Calculated properties

Within GGA-PBEsol, Ba2CoB2O6 (100) [C2/m] (4.2 Å thick) (remark: not the ground state) is found to have a surface energy of 0.64 J/m².
Within MACE-MPA-0 (machine-learned potential), ordered Ta0.125Nb0.875 (100) [I4/mmm] (9.2 Å thick) is found to have a surface energy of 2.05 J/m².
Fe3Al2 (100) [Fdd2] (8.6 Å thick) was studied in HSE (remark: doubtful: it includes the strain energy of another functional's geometry), where its surface energy equals 1.64 J/m².
Within r²SCAN, δ-Pd2Al3 (11-20) (6.3 Å thick) is found to have a surface energy of 1.50 J/m².
NiAg2Cu4 (11-20) [R3m] (5.3 Å thick) was studied in GGA-PBEsol, where its surface energy equals 1.54 J/m².
CaAl4 (100) [I4/mmm] (8.6 Å thick) was studied in HISS (remark: doubtful: it includes the strain energy of another functional's geometry), where its surface energy equals 0.88 J/m².
Within mBEEF, WSi (001) [P4/nmm] (11.2 Å thick) (remark: doubtful: it includes the strain energy of another functional's geometry) is found to have a surface energy of 4.24 J/m².
Within BEEF-vdW, Ca3Pd2Sn3 (010) [C2/m] (4.6 Å thick) (remark: doubtful: it includes the strain energy of another functional's geometry) is found to have a surface energy of 0.89 J/m².
MgAgCu2 (100) [I-4m2] (3.8 Å thick) was studied in GGA-PBEsol, where its surface energy equals 1.20 J/m².
Within r²SCAN, the (110) surface of RhPt4 [I4/m] (13.1 Å film) is found to have a surface energy of 2.18 J/m².
Within HSE, the (11-20) surface of CsHSe [R3m] (14.0 Å film) (remark: doubtful: it includes the strain energy of another functional's geometry) is found to have a surface energy of 0.16 J/m².
BiO2 (001) [C2/c] (11.9 Å thick) was studied in vdW-DF2 (remark: doubtful: it includes the strain energy of another functional's geometry), where its surface energy equals 1.01 J/m².
The (001) surface of CaBi2O4 [C2/m] (18.3 Å film) was studied in vdW-DF3-opt2 (remark: doubtful: it includes the strain energy of another functional's geometry), where its surface energy equals 0.34 J/m².
Within r²SCAN, Co2Cu2Al (10-11) [R-3m] (4.4 Å thick) (remark: doubtful) is found to have a surface energy of 1.52 J/m².
The (101) facet of cassiterite (SnO2) (10.7 Å thick) was studied in SevenNet-l3i5 (machine-learned potential), where its surface energy equals 1.40 J/m².
The (100) surface of WRhPt [Imm2] (4.1 Å film) was studied in HSE (remark: doubtful: it includes the strain energy of another functional's geometry), where its surface energy equals 2.76 J/m².